HISS run on threefold-coordinated Si atom with three O neighbors and a dangling bond in the vicinity of the nitrided-SiO2/Si(110) interface, 6.1 Å deep in a-SiO2, measured from interface 1 (remark: one site in one model; shallow levels aren't counted) finished: stable charge with the Fermi level at the VBM of Si = 1 e, stable charge with the Fermi level at the CBM of Si = 0.00 e
HSE06 hybrid DFT run on interstitial hydrogen near the Si3N4/Si(001) heterointerface, 8.5 Å into the Si from interface 1, bonded to 2 Si at charge +1, bonded to 1 Si at charge -1 (remark: one site in one model; shallow levels aren't counted) finished: stable charge with the Fermi level at the VBM of Si = 1 e, stable charge with the Fermi level at the CBM of Si = -1 e
TASK run on interstitial hydrogen near the Al2O3/Si(001) heterointerface, 1.5 Å into the amorphous Al2O3 from interface 2, the lower (001) face of Si against Al2O3, bonded to 1 O at charge +1, bonded to 1 Si at charge -1 (remark: one site in one model; shallow levels aren't counted; its depth differs with its charge) finished: stable charge with the Fermi level at the VBM of Si = 1 e, stable charge with the Fermi level at the CBM of Si = -1 e
HSE06 hybrid DFT run on Si dangling bond back-bonded to two Si and one O near the interface of the Hf0.5Zr0.5O2/SiO2/Si(001) stack, distance from interface 4 0.5 Å, within Si, underside (001) face adjoining SiO2 (remark: one site in one model; shallow levels aren't counted) finished: stable charge with the Fermi level at the VBM of Si = 1 e, stable charge with the Fermi level at the CBM of Si = -1 e
HISS run on interstitial hydrogen near the Si4O5N2/Si(001) heterointerface, d = 0.5 Å into Si from interface 2, N-bonded (1) for q = +1, Si-bonded (1) for q = -1 (remark: one site in one model; shallow levels aren't counted; its depth differs with its charge) finished: stable charge with the Fermi level at the VBM of Si = 1 e, stable charge with the Fermi level at the CBM of Si = -1 e
HSE06 hybrid DFT run on HfO2/SiO2 on a Si(110) substrate, Si dangling bond (backed by three Si, a centre of the Pb family) near the interface, 0.9 Å below the upper SiO2/Si(110) interface (interface 1), in the Si (remark: one site in one model; shallow levels aren't counted) finished: stable charge with the Fermi level at the VBM of Si = 1 e, stable charge with the Fermi level at the CBM of Si = 0.00 e
TASK run on undercoordinated Si atom with three Si neighbours near the interface of an Al2O3/SiO2 stack on Si(001), distance from interface 4 0.7 Å, within Si, underside (001) face adjoining SiO2 (remark: one site in one model; shallow levels aren't counted) finished: stable charge with the Fermi level at the VBM of Si = 0.00 e, stable charge with the Fermi level at the CBM of Si = -1 e
HSE06 hybrid DFT run on Si(001) surface covered with Si2N2O, Si dangling bond (backed by three Si, a centre of the Pb family) near the interface, 0.9 angstroms inside the silicon from interface 1 (remark: one site in one model; shallow levels aren't counted) finished: stable charge with the Fermi level at the VBM of Si = 1 e, stable charge with the Fermi level at the CBM of Si = -1 e
HSE06 hybrid DFT run on Si dangling bond (backed by two Si and one O) with P in place of the Si near the interface of HfO2 on Si(001), 0.5 Å below the upper HfO2/Si(001) interface (interface 1), in the Si (remark: one site in one model; shallow levels aren't counted) finished: stable charge with the Fermi level at the VBM of Si = 0.00 e, stable charge with the Fermi level at the CBM of Si = -2 e